Computed values

crystal	space group	case	lab value	functional	remark	result
SrAgP	P63/mmc	-	-	hybrid DFT (HSE06)	-	theoretical band gap 0.88 eV
Fe6Al2GaB6	C2/m	-	-	DFT (r2SCAN)	-	net moment 0.60 μB per atom
WC-type RuB	-	-	-	r²SCAN+rVV10	-	density of states within about 0.4 eV of the Fermi level 0.277 states/eV per atom
Fr5HF4	I4/m	-	-	HSE12+SOC	-	mean electron mass 0.60 electron masses
RbC3O3	C2/m	He_i^{0}, 28-atom supercell	-	DFT-PBEsol	-	onset of strong absorption (10 per μm) 1.182 eV; reflectance at 589 nm 45.31 %; refractive index at 589 nm 0.821; extinction coefficient at 589 nm 1.640; refractive index at 193 nm 1.538; extinction coefficient at 193 nm 0.112
Sn3Ge3Se2Te4	P1	H_i^{0}, 24-atom cell, chemical potentials of the pure elements	-	DFT (LDA)	doubtful: it includes the strain energy of another functional's geometry	defect formation energy 0.87 eV
NaIn2I3	Immm	(001) facet, film 7.2 angstroms in thickness	-	DFT (LDA)	-	theoretical band gap 1.27 eV
SrLa4Te5	I4/mmm	Sr_i^{0}, 30-atom supercell	-	DFT (r2SCAN)	-	largest shift of a host atom 0.412 Å
In4AlN2As3	R3m	(11-20) facet, film 5.9 angstroms in thickness	-	r²SCAN+rVV10	-	surface energy 0.72 J/m²
KScO2	P63/mmc	N substituting for O, 1 in 16	-	SCAN+rVV10	-	net spin moment of the cell 1.002 μB; largest spin moment on one atom 0.541 μB
MgPtIn4	I4/mcm	-	-	DFT (r2SCAN)	-	density of states within about 0.4 eV of the Fermi level 0.363 states/eV per atom
Ga8Sn	I4/mmm	(110) facet, film 12.3 angstroms in thickness	-	DFT (r2SCAN)	-	surface energy 0.54 J/m²
Cd2HgZnS4	I-42m	-	-	MACE-MPA-0 (machine-learned potential)	-	elastic constant C44 28.31 GPa; highest zone-centre vibration of the computed cell 276.0 cm⁻¹; Poisson's ratio (Hill average) 0.349; longitudinal speed of sound in a polycrystal 3.865 km/s; transverse speed of sound in a polycrystal 1.860 km/s; elastic Debye temperature 213.6 K
GaAl5As5Sb	Pm	Se_As (site 5 of 5), substitution level 1/20	-	hybrid DFT (HSE06)	-	theoretical widest gap near the Fermi level 1.300 eV; theoretical gap between filled and empty levels 0.000 eV
BaSiF6	R-3m	(11-20) facet, film 10.8 angstroms in thickness	-	hybrid DFT (HSE06)	-	theoretical smallest direct gap 9.173 eV
CsNa2TaS4	I-42m	-	-	PET-MAD-S 1.6+D3(BJ) (machine-learned potential)	-	volume 28.8 Å³ per atom
RbIrPoO6	P312	-	-	hybrid DFT (HSE06)	-	theoretical band gap 0.52 eV
TiPdGe	P-6m2	(11-20) facet, film 4.3 angstroms in thickness	-	DFT (r2SCAN)	-	density of states within about 0.2 eV of the Fermi level 0.923 states/eV per atom
Hf2ZrNbS8	Pm	neutral S interstitial, 24-atom cell, from the pure elements	-	PET-OMAD-S (machine-learned potential)	doubtful: it includes the strain energy of another functional's geometry	defect formation energy 0.99 eV
YAgSe2	P212121	-	-	r²SCAN+SOC	-	theoretical widest gap near the Fermi level 1.570 eV; theoretical gap between filled and empty levels 1.570 eV
Hg3STe2	Imm2	(100) facet, film 6.7 angstroms in thickness	-	DFT (r2SCAN)	-	ionization potential 5.30 eV
TiAu2	I4/mmm	(101) facet, film 15.8 angstroms in thickness	-	DFT (r2SCAN)	-	work function 4.88 eV
Hg5S2Se2Te	I-4m2	(100) facet, film 6.5 angstroms in thickness	-	hybrid DFT (HSE06)	-	theoretical band gap 1.25 eV
CdTiO3	Pmc21	Va_O^{0} (site 3 of 4), 40-atom supercell	undoped CdTiO3 (phase not stated): band gap 2.8 eV	DFT (LDA)	-	theoretical widest gap near the Fermi level 1.115 eV; theoretical gap between filled and empty levels 0.694 eV